compound  symmetry  system  theory  remark  result
MnAsTe3  C2/m  in the MnPTe3 lattice  rev-vdW-DF2  -  net magnetization 0.00 μ_B/atom
WAsBr  -  atomically thin sheet  HSE06@PBE  doubtful  electron affinity (EA) 4.69 eV
BiPb2NbO6  Amm2  -  vdW-DF  -  hole conductivity effective mass (directional harmonic mean) 0.633 m0
Ag6STeI2  C2  -  DFT (PBE)  -  cell volume per atom 26.9 Å3/atom